Computed values

| crystal | symmetry | case | method | remark | overall reaction energy per removed atom [eV] |
|---|---|---|---|---|---|
| a-Al2O3 surface, F surface density 7.2 nm⁻² | - | reaction Al* + 3 F* + HCl(g) → Al vacancy + AlF2Cl(g) + HF(g) at a top Al atom (originally bonded to 2 O and 2 F), 1.11 nm² surface cell | HSE06-D3(BJ)//r²SCAN+rVV10 | r2SCAN+rVV10 missed its lab check on which materials etch; one patch of a glass that a learned potential made; the surface is metastable, as it has a lower form | 3.37 |
| HfF4 (bulk) | C2/c | etch reaction HfF4(s) + 3 CH4(g) → HfF(CH3)3(g) + 3 HF(g) | r²SCAN+rVV10 | - | 9.96 |
| AlF3 in the amorphous phase | - | reaction Al* + 3 F* + HBr(g) → Al vacancy + AlF2Br(g) + HF(g) at a top Al atom (originally bonded to 5 F), 1.39 nm² surface cell | ωB97M-V//r²SCAN+rVV10 | r2SCAN+rVV10 missed its lab check on which materials etch; one site of one small amorphous model | 4.41 |
| HfF4(100) slab | - | reaction Hf* + 4 F* + Si(CH3)3(OCH3)(g) → Hf vacancy + HfF3(OCH3)(g) + SiF(CH3)3(g) at a top Hf atom (originally bonded to 6 F), 1.52 nm² surface cell | rev-vdW-DF2//r²SCAN+rVV10 | r2SCAN+rVV10 missed its lab check on which materials etch | 2.52 |